- Mg₃PdGa₂Al₃ (P-62m, no. 189): PET-OMat-S (machine-learned potential) lowest optical phonon at the zone centre (negative if imaginary) 101.8 cm⁻¹